Crystal; Symmetry; Functional; Result; measured
monoclinic Eu₂Zn(BO₃)₂; C2/m; r²SCAN; magnetisation 1.30 T; -
tetragonal Mn₃Pd₁₂Ga; P4/mmm; r²SCAN; "magnetisation 0.73 T; spin polarisation at Fermi level -25 %"; -
rhombohedral K₂NaVF₆; R3̄m; r2SCAN+U; magnetisation 0.16 T; -
orthorhombic TiAgAl; Imma; r²SCAN; "magnetisation 0.34 T; spin polarisation at Fermi level 16 %"; -
Li2MnV2S6; C2/m; r²SCAN; "magnetisation 0.43 T; spin polarisation at Fermi level 100 %"; -
rhombohedral NaV₃(SO₄)₂(OH)₆; R3̄m; r2SCAN+U; magnetisation 0.27 T; -
hexagonal Co₃Ir; P6₃/mmc; r²SCAN; "magnetisation 1.60 T; spin polarisation at Fermi level -59 %"; -
trigonal NiTi₃S₆; P3̄1c; r²SCAN; "magnetisation 0.019 T; spin polarisation at Fermi level -56 %"; -
rhombohedral Sc₃Co₈Zn; R3m; r²SCAN; "magnetisation 0.76 T; spin polarisation at Fermi level -54 %"; -
Sc5Bi2As2; Cmce; r²SCAN; "magnetisation 0.15 T; spin polarisation at Fermi level 27 %"; -
orthorhombic Sc₆HfIn₅; Immm; r²SCAN; "magnetisation 0.12 T; spin polarisation at Fermi level 30 %"; -
trigonal Sr₃Ni₂Zn₂P₄; P3̄m1; r²SCAN; "magnetisation 0.016 T; spin polarisation at Fermi level -37 %"; -
tetragonal TiCo₈; I4/mmm; r²SCAN; "magnetisation 1.43 T; spin polarisation at Fermi level -69 %"; -
monoclinic PbMnO₃; P2/c; r2SCAN+U+rVV10; "magnetisation 0.49 T; spin polarisation at Fermi level 75 %"; -
monoclinic CaPu₄O₁₂; C2/m; r2SCAN+U; magnetisation 0.42 T; -
orthorhombic CoCrSe₃; Cmc2₁; r²SCAN; "magnetisation 0.53 T; spin polarisation at Fermi level 29 %"; -
cubic Yb₄As₃; -; r²SCAN; "magnetisation 0.068 T; spin polarisation at Fermi level -98 %"; -
tetragonal La₆InGa; P4/mmm; r²SCAN; "magnetisation 0.060 T; spin polarisation at Fermi level 14 %"; -
Fe3Rh4Si; I4/mmm; r²SCAN; "magnetisation 1.39 T; spin polarisation at Fermi level -51 %"; -
triclinic Sr₂Co₂O₅; P1; r2SCAN+U; magnetisation 0.099 T; -
Ta3WSeS7; R3m; r2SCAN+rVV10; "magnetisation 0.096 T; spin polarisation at Fermi level -50 %"; -
orthorhombic Fe₅Co₆Zn; Immm; r²SCAN; "magnetisation 2.05 T; spin polarisation at Fermi level 85 %"; -
orthorhombic Co₂Ni₃; Fdd2; r²SCAN; "magnetisation 1.29 T; spin polarisation at Fermi level -73 %"; Ni0.6Co0.4 (alloy, fcc, Fm-3m): saturation magnetisation 1.16 T
Ni3RhPd; P-1; r²SCAN; "magnetisation 0.72 T; spin polarisation at Fermi level -75 %"; -